Computed values

We ran rev-vdW-DF2 on CCHCHCC adsorbate on D0₂₃-type ZrAl3(110), Al termination and found that its shortest C–Al bond length between adsorbate and surface is 1.93 Å, its shortest C–Zr bond length between adsorbate and surface is 2.49 Å, its max. C-C bond length (adsorbate) is 1.44 Å and its longest carbon-hydrogen bond length in the adsorbate is 1.10 Å.